Crystal & Symmetry & Functional & Volume [Å³/atom] \\
\hline
rhombohedral HgCd$_4$F$_{10}$ & R$\bar{3}$m & DFT-r2SCAN & 13 \\